trigonal FeBaTeO6 (P312) by r²SCAN+U → average electron effective mass 2.00 m0
Na2Ga2Te3 (C2/m) by r²SCAN+rVV10 → average electron effective mass 0.47 m0
trigonal Rb3BiP2O8 (P-3m1) by r2SCAN → average electron effective mass 0.61 m0
monoclinic C8H12N2O6 (P21/c) by r²SCAN+rVV10 → average electron effective mass 8.10 m0
monoclinic cesium rhenium oxide (Cs5ReO6) (C2/m) by r2SCAN → average electron effective mass 0.95 m0
tetragonal AgPrOSe (P4/nmm) by r2SCAN → average electron effective mass 0.30 m0
hexagonal ZnSrOSe (P63mc) by r2SCAN → average electron effective mass 0.22 m0
monoclinic Sr3B2S6 (C2/m) by r2SCAN → average electron effective mass 1.10 m0
cubic double perovskite Sr2CdWO6 (Fm-3m) by r2SCAN → average electron effective mass 2.30 m0
Fr2In4O7 (P-31m) by r2SCAN → average electron effective mass 0.23 m0
monoclinic C11H11BrN2O2 (P21) by r²SCAN+rVV10 → average electron effective mass 2.50 m0
LaAmI4 (C2/c) by r²SCAN+rVV10 → average electron effective mass 1.70 m0
C8H12FeK2N12 (R-3) by r²SCAN+rVV10 → average electron effective mass 5.80 m0
Y2Hf2O5S2 (I4/mmm) by r2SCAN → average electron effective mass 0.60 m0
triclinic InCuI2Br2 (P1) by r²SCAN+rVV10 → average electron effective mass 0.43 m0
trigonal rubidium thallium chromium oxide (Rb3TlCr2O8) (P-3m1) by r2SCAN → average electron effective mass 4.90 m0